DFT results

Within rev-vdW-DF2, the band of the Zr-Cl stretch of Cl bonded to Zr (one mode per cell) at the reacting site after the step Hf-O-H* + ZrCl4 → Hf-O-ZrCl3* + HCl (earlier: HfCl4 binds at O-H and loses Cl as HCl, then H2O replaces the grafted group's Cl with OH, releasing HCl (three times)) on α-cristobalite SiO2(101) surface with 4.9 single silanol groups per nm² (1.6 nm² supercell) (remark: the product may have lower forms) is found to have a mean length of the stretching bonds of 2.433 Å.
Within r²SCAN+rVV10, the band of the Si-H stretch of SiH bonded to three Si (one mode per cell) at the reacting site after the step Ge2H6(g) → Ge2H5* + H* (at two bonded surface atoms (bare Si and bare Si)) on otherwise H-covered Si(110) (1.3 nm² cell) (remark: the product may have lower forms) is found to have a mean length of the stretching bonds of 1.496 Å and a Cartesian force constant between the bond's two atoms (along the bond) of 15.7 eV/Å².
Within rev-vdW-DF2, the band of the antisymmetric N-C stretch of CH3 bonded to N (one mode per cell) at the reacting site after the step O-H* + SiMe2(NMe2)2 → O-SiMe2(NMe2)* + HNMe2 on HfO2(-111) (monoclinic, hydroxylated, terminal OH 2.3/nm², bridging OH 2.3/nm²) (1.3 nm² supercell) (remark: the product may have lower forms) is found to have a mean length of the stretching bonds of 1.491 Å.
The band of the symmetric N-C stretch of CH3 bonded to N (one mode per cell) at the reacting site after the step SiMe3* → SiMe2* + Me* (earlier: SiMe3(NMe2) dissociates at its bond to NMe2) on bare Ru(0001) (1.0 nm² cell) was studied in rev-vdW-DF2 (remark: the product may have lower forms), where its mean length of the stretching bonds equals 1.467 Å.
The band of the antisymmetric Si-N stretch of NH bonded to two Si (mixed with the bend of NH bonded to two Si; Si-F stretch of F bonded to Si; 9 modes per cell) on β-Si3N4(0001) with 6.0 F and 6.0 NH per nm² (1.5 nm² supercell) was studied in DFT (PBEsol), where its mean length of the stretching bonds equals 1.701 Å.